Calculated properties

With transition-state theory on r2SCAN+rVV10, we obtain for TiCl4 adsorbed on a full inhibitor layer of bis(dimethylamino)dimethylsilane (bound by SiMe2(NMe2)2 → SiC6H17N2* + ½ H2; 1.9 per nm²), less one molecule per cell, on clean Ru(0001) surface (1.57 nm² cell) (remark: not checked against measurements; with estimated vibrations) a Arrhenius activation energy of molecular desorption (250 °C) of 3.47 eV, a log10 of the prefactor of molecular desorption in s⁻¹ (250 °C) of 17.5, a log10 of the rate constant of molecular desorption in s⁻¹ (150 °C) of -23.8, a log10 of the rate constant of molecular desorption in s⁻¹ (250 °C) of -15.9 and a log10 of the rate constant of molecular desorption in s⁻¹ (350 °C) of -10.5.
Calculations on the gas-phase dissociative electron attachment e⁻ + GaMe(iPr) → GaMe + iPr⁻ with r2SCAN-D4//ωB97X-D3(BJ) (remark: not checked against measurements) yield a thermochemical threshold energy at 0 K of 1.43 eV.
With PBEsol, we obtain for the Ag_Mo substitutional defect at the (112) symmetric [1-10]-tilt grain boundary in C11b MoSi2 (one solute atom per 0.82 nm²) (remark: not checked against measurements) a Rice-Wang change in the work of separation per solute atom (negative if embrittling) (solute at its most stable site on either fracture surface) of -2.38 eV.
With harmonic transition-state theory on optB88-vdW//rev-vdW-DF2, we obtain for the reaction RhCp(CO)2* → RhCp(CO)* + CO* on Al/Rh-terminated RhAl(110) (remark: the same calculation in rev-vdW-DF2 missed its lab check on barriers) a log10 of the forward rate constant in s⁻¹ (200 °C) of 10.4, a log10 of the forward rate constant in s⁻¹ (300 °C) of 10.9, a log10 of the forward rate constant in s⁻¹ (400 °C) of 11.2, a log10 of the backward rate constant in s⁻¹ (300 °C, per site at unit coverages) of 3.9 and a log10 of the reaction probability per collision from the gas (300 °C) of 0.0.
Calculations on the appearance of O⁺ from gaseous MoOBr under electron impact (co-products: MoBr + 2 e⁻) with CCSD(T)//ωB97X-D3(BJ) (remark: not checked against measurements; a large triples correction) yield a thermochemical threshold energy at 0 K of 19.80 eV.
With r2SCAN with semicore states, we obtain for an O atom (bonded to 4 In at 2.12 to 2.30 Å) in amorphous In2O3 (defect-free, quenched sample 1) (remark: such values missed their lab check; a learned potential made the glass) a quadrupole coupling C_Q of ¹⁷O of 2.08 MHz.
Calculations on a free-standing [110] NW (diameter 0.95 nm) of CuAl2 (copper dialuminide) (I4/mcm) (42 atoms per repeat, as Al28Cu14, 300 K, current along the wire) with PBEsol on rescaled r2SCAN geometries (remark: not checked against measurements) yield a ballistic conductance of 4.06 G₀, a ballistic conductance per cross-sectional area of 0.440 ×10¹⁵ S/m², a ratio to the bulk's ballistic conductance per area of 0.490 and a ratio to the bulk's conductivity (at the same constant relaxation time) of 0.196.
With r2SCAN, we obtain for an O atom (bonded to 2 Ga and 1 Zn; 3.17 Å from the defect) at an O vacancy (charge 0; the missing O was bonded to 2 Ga and 2 Zn; nearest metals Ga at 1.4 Å, Ga at 1.6 Å, Zn at 2.1 Å, Zn at 2.6 Å and Ga at 3.4 Å) in amorphous Ga-Zn oxide (Ga:Zn = 2:1) (remark: not checked against measurements; a learned potential made the glass; with the core hole its sign may differ) an initial-state O 1s binding-energy shift (relative to its element's mean in the defect-free film) of 0.58 eV and an initial-state O 1s binding-energy shift (relative to the same atom without the defect) of 0.10 eV.
Calculations on gaseous SiCl4 (name: silicon tetrachloride) with r2SCAN-D4//ωB97X-D3(BJ) (remark: this method's mean absolute error is over its lab check's limit) yield a vertical ionization energy of 11.13 eV and an adiabatic electron affinity of 0.85 eV.
Calculations on Al self-diffusion along the Σ19 (331)[1-10] symmetric tilt grain boundary in fcc Al with PBEsol (remark: the same calculation in r2SCAN missed its lab check) yield a formation energy of the Al vacancy of 0.57 eV and a formation energy of the Al self-interstitial of 0.39 eV.
With ωB97M-V//ωB97X-D3(BJ), we obtain for the entrance-channel complex of the gas-phase MoCl5 + Si(OH)(OSiH3)3 → Mo(OH)Cl4 + SiCl(OSiH3)3 reaction (doublet; second reactant: a molecular model of a lone silanol; surface modeled: silica) (remark: not checked against measurements) an enthalpy at 298 K relative to the separated reactants of -72.0 kJ/mol.
Calculations on a Ga atom (bonded to 4 O; 3.60 Å from the defect) at interstitial H (charge +1; as a hydroxyl; nearest metals Zn at 2.2 Å, In at 2.5 Å, In at 2.6 Å, Ga at 2.6 Å and In at 2.7 Å) in amorphous InGaZnO4 with r2SCAN (remark: such values missed their lab check; a learned potential made the glass) yield a quadrupole coupling C_Q of ⁷¹Ga of -8.5 MHz and a field-gradient asymmetry η of 0.70.
With harmonic transition-state theory on r2SCAN+rVV10//rev-vdW-DF2, we obtain for the elementary step CCCHCHCC* → CCCHCCC* + H* at the Al/Ir-terminated (110) surface of IrAl (remark: the same calculation in rev-vdW-DF2 missed its lab check on barriers; a much lower path may exist) a log10 of the forward rate constant in s⁻¹ (200 °C) of -7.5, a log10 of the forward rate constant in s⁻¹ (300 °C) of -3.7, a log10 of the forward rate constant in s⁻¹ (400 °C) of -1.0 and a log10 of the backward rate constant in s⁻¹ (300 °C, per site at unit coverages) of 2.6.
With r2SCAN+rVV10, we obtain for a surface N atom (bonded to 2 H and Si, and to B of the adsorbate; donating an H bond to N; level with the adsorbate-free surface's top heavy atom) beside intact adsorbed BMe3 on β-Si3N4(0001) surface with 6.0 NH2 and 6.0 NH groups per nm² (coverage 0.67 per nm²) a shortest bond length N-H of 1.02 Å, a longest bond length N-H of 1.03 Å, a bond length N-Si of 1.80 Å, a bond length N-B (to the adsorbate) of 1.69 Å and a hydrogen-bond length from H to its acceptor (donated to N) of 2.01 Å.
With TASK on r2SCAN geometries, we obtain for the R3m phase of InGaZnO4 with tin impurities occupying 6.25% of the zinc lattice sites (7.7×10²⁰ per cm³) (crystal with Ga and Zn in separate layers, periodic array of neutral dopants, at the undoped r2SCAN lattice, no spin-orbit coupling) (remark: not checked against measurements; its carriers just fill a band of the ordered array, and might be free in a random alloy) a calculated gap between the doped cell's filled and empty bands (at the sampled k-points) of 0.182 eV.
With ωB97M-V//PBE0-D3(BJ), we obtain for the gas-phase reaction La(Me-amd)3 + H2O → La(OH)(Me-amd)2 + HMe-amd (Me-amd: N,N'-dimethylacetamidinato) (remark: not checked against measurements; the saddle lies below the separated products; the reactants first form a complex; the barrier from the reactants' complex may be much higher) an activation enthalpy at 298 K (one step, from separated reactants) of -67.0 kJ/mol, a Gibbs energy of activation at 298 K and 1 bar (one step, from separated reactants) of -9 kJ/mol, a Gibbs energy of activation at 500 K and 1 bar (one step, from separated reactants) of 30 kJ/mol and a Gibbs energy of activation at 700 K and 1 bar (one step, from separated reactants) of 69 kJ/mol.
Calculations on oxygen vacancy in TaN(001)/a-Al2O3/TaN(001) stack with oxygen content raised by 4.8 atoms per nm² (2.0 Å from the electrode's outer plane at interface 2, at a site bonded to 1 Al + 1 Ta, 8.0×10¹³ per cm²) with HSE06 (remark: one site in one model; only metastable here) yield a number of Bader electrons that the electrode gains from the defect of 0.70.
With HSE06 ΔSCF on r2SCAN+rVV10 geometries, we obtain for an N atom (bonded to 2 C and Si, and to Zr of the surface; one of 2 alike) of intact adsorbed SiMe2(NMe2)2 on clean monoclinic ZrO2(-111) surface (coverage 0.75 per nm²) (remark: its lab check passed, but had no case like this) a core-level N 1s binding energy (from the vacuum level of the adsorbate-free surface, calibrated to one measured line) of 404.56 eV.
With transition-state theory on PBEsol, we obtain for a single Cu atom adsorbed on the Rh(111) surface at 1/4 ML N coverage (remark: not checked against measurements; the added element's arrangement is assumed) a rate per path of hopping in the easiest direction (25 °C) of 8e+07 s⁻¹, a rate per path of hopping in the easiest direction (100 °C) of 6.5e+08 s⁻¹, a rate per path of hopping in the easiest direction (250 °C) of 7.1e+09 s⁻¹ and a rate per path of hopping in the easiest direction (400 °C) of 2.7e+10 s⁻¹.
With ωB97M-V//ωB97X-D3(BJ), we obtain for gaseous InCl3 (name: indium trichloride) a In 5s share of the extra electron's orbital in the relaxed anion of 40 %, a Cl 3p share of the extra electron's orbital in the relaxed anion of 32 %, a In 5p share of the extra electron's orbital in the relaxed anion of 20 %, a share of the extra electron's orbital in the relaxed anion that lies outside the free atoms' occupied shells of 6 % and a root-mean-square radius of the extra electron's orbital in the relaxed anion of 2.1 Å.
Calculations on tetrakis(dimethylamido)hafnium adsorbed on OH-terminated amorphous TiO2 (4.1 OH nm⁻²) (1.46 nm² cell) with r2SCAN+rVV10 (remark: one patch of a glass that a learned potential made) yield a shortest distance from the molecule's Hf to the surface's O of 2.23 Å, a shortest distance from the molecule's N to the surface's Ti of 2.18 Å, an elongation of the molecule's most stretched Hf-N bond on adsorption of 9 % and a net Bader charge of the adsorbed molecule of 0.35 e.
Calculations on a Ga atom (bonded to 4 O; 3.98 Å from the defect) at an O vacancy holding one H (charge +1; as H on metal; the missing O was bonded to 1 In and 2 Ga; nearest metals Ga at 1.7 Å, In at 2.2 Å, Ga at 2.8 Å, In at 3.4 Å and Ga at 3.6 Å) in amorphous indium-gallium oxide (1:1 In:Ga) with r2SCAN (remark: such values missed their lab check; a learned potential made the glass; includes a lasting rearrangement of the glass; the sign means little, as η is near 1) yield a quadrupole coupling C_Q of ⁷¹Ga of 10.2 MHz and a field-gradient asymmetry η of 0.99.
Calculations on the gas-phase dissociative electron attachment e⁻ + BH2(SMe) → BH2 + SMe⁻ with CCSD(T)//ωB97X-D3(BJ) (remark: not checked against measurements) yield a thermochemical threshold energy at 0 K of 2.95 eV.
Calculations on gaseous Sr(O2CH)2⁺ (doublet, rearranged, cation of: bis(formato)strontium) with ωB97X-D3(BJ) yield a Hirshfeld charge on the Sr atom of 1.16 e and a Hirshfeld spin population on the Sr atom of 0.00.
Calculations on an O atom (bonded to 1 In and 2 Ga at 1.83 to 2.25 Å) in amorphous In-Ga-Zn oxide (In:Ga:Zn = 1:4:1) (defect-free, quenched sample 1) with r2SCAN (remark: such values missed their lab check; a learned potential made the glass) yield a quadrupole coupling C_Q of ¹⁷O of 5.26 MHz and a field-gradient asymmetry η of 0.81.
With PBE0-D3(BJ)//ωB97X-D3(BJ), we obtain for the gas-phase dissociative electron attachment e⁻ + Si(iBu)F3 → SiF3 + iBu⁻ (remark: not checked against measurements) a thermochemical threshold energy at 0 K of 4.12 eV.
With HSE06-D3(BJ)//r2SCAN+rVV10, we obtain for the etch step F2(g) → F (on a further Si) + F (on the site's neighbour Si), with the surface's As-Si and Si-Si parted (the first reaction of F2 near the Si-Si back bond of (*Si)2(*SiF)SiF; doped with As; As in place of a subsurface Si, two bonds from the site) on (2×1) Si(100) with one fluorine atom chemisorbed on each atom of the surface dimers (1.18 nm² cell) (remark: for very heavy doping, and the dopant's effect is uncertain by about 0.1 eV; its k-points omit Γ, so the gap may be too wide) a calculated gap of the thin slab with its surface states (with the products adsorbed) of 1.49 eV.
Calculations on CH3CCH adsorbed on the Mo(110) surface with RPBE//rev-vdW-DF2 (remark: the same calculation in rev-vdW-DF2 missed its lab check on binding energies) yield a harmonic free energy of adsorption at 10 Pa (200 °C) of -1.78 eV, a harmonic free energy of adsorption at 10 Pa (300 °C) of -1.51 eV and a harmonic free energy of adsorption at 10 Pa (400 °C) of -1.25 eV.
With r2SCAN, we obtain for an O vacancy near the interface of m-HfO2(001) on a-SiO2 (1.7 Å into the monoclinic HfO2 from interface 2, at a site bonded to 3 Hf, Fermi level at the VBM of monoclinic HfO2, against O2 molecules) (remark: one site in one model; not converged with the cell's size; not checked against measurements) a formation energy (charge +2) of 0.19 eV.
With r2SCAN, we obtain for polar Pca2₁ ZrO2 with cation-site fractions of 6.25% Lu and 6.25% Ta (stress-free, one quasi-random Zr28Lu2Ta2O64 cell, single domain, axis 1 the long one and 3 along the polarization as counted from fluorite) (remark: not checked against measurements) a piezoelectric constant d33 of -1.9 pm/V, a piezoelectric constant d31 of -4.3 pm/V, a piezoelectric constant d32 of -2.7 pm/V, a piezoelectric constant d15 of -3.8 pm/V, a piezoelectric constant d24 of 8.9 pm/V and a piezoelectric constant d33,f of a clamped film (along c) of -3.93 pm/V.
Calculations on a C atom (in C10H9ClHf; bonded to H, 2 C and Hf; one of 7 alike) of reacted HfCp2Cl2 (split into C10H9ClHf (on W), H (on W) and Cl (on W)) on clean W(110) surface (coverage 0.88 per nm²) with RPBE ΔSCF on r2SCAN+rVV10 geometries (remark: its lab check passed, but had no case like this; other products may be lower; a charge-transfer final state, so the main line may lie higher) yield a core-level C 1s binding energy (from the Fermi level, calibrated to one measured line) of 284.99 eV.
Calculations on B on P's site in zinc-blende GaP (F-43m) with DD-RSH-CAM (remark: may be too deep) yield an emission width at 300 K (electron capture at charge -1) of 0.29 eV.